According to the RPA on formation and cohesion (on PBEsol's orbitals), BaSr2As2 [P-3m1] (remark: from grey As) has a formation energy by the RPA of -1.27 eV per atom.

According to r²SCAN+rVV10, Ba3Pb4Te5Se2 [R-3m] has a magnetic moment of 0.00 μB/atom.

At the r²SCAN+rVV10 level, BaNiS2 [Cmcm] shows a formation energy of -1.44 eV/atom.

According to r²SCAN+U+rVV10, Na3GdMn2O6 [P-1] has a formation energy of -2.31 eV/atom.